## TiSiO4 (space group P63mc)
DFT-PBEsol results
atomic volume: 20.6 Å³ per atom

## GaAl<sub>2</sub>P<sub>3</sub> (gallium aluminum phosphide) (space group P3m1, No. 156), -2.4% biaxial strain in the (0001) plane
DFT-r2SCAN results
theoretical minimum direct band gap: 2.842 eV

## Ti3Cu (space group P4/mmm)
DFT-PBEsol results
density of states within about 0.2 eV of the Fermi energy: 0.890 states/eV per atom
Hill shear modulus: 54.80 GPa
VRH-averaged elastic modulus E: 143.9 GPa
elastic stiffness coefficient c<sub>11</sub>: 204.2 GPa
elastic stiffness coefficient c<sub>12</sub>: 65.96 GPa
elastic stiffness coefficient c<sub>13</sub>: 111.0 GPa

## La<sub>2</sub>CoNiSe<sub>6</sub> (lanthanum cobalt nickel selenide) (space group R-3, No. 148)
DFT-PBEsol results
lowest ω<sub>opt</sub>(Γ) (< 0 if imaginary): 56.70 cm-1

## MnP-type IrSi (space group Pnma)
PET-OMAD-S (machine-learned potential) results
bulk modulus B: 218 GPa

## Ta2Si (space group I4/mcm), -1.5% biaxial strain in the (001) plane
DFT-r2SCAN results
remark: doubtful
E(ε) − E(0): 8.977 meV atom⁻¹

## Zr<sub>8</sub>Pd intermetallic (space group I4/mmm, No. 139)
r2SCAN+SOC results
atomic volume: 21.8 Å³ per atom

## Sr<sub>2</sub>HfO<sub>4</sub> (strontium hafnium oxide) (space group Pbam, No. 55), -1.5% biaxial strain in the (001) plane
PET-OMat-S (machine-learned potential) results
E(ε) − E(0): 5.089 meV atom⁻¹
mean in-plane stress σ<sub>∥</sub> (positive = tensile): -3.654 GPa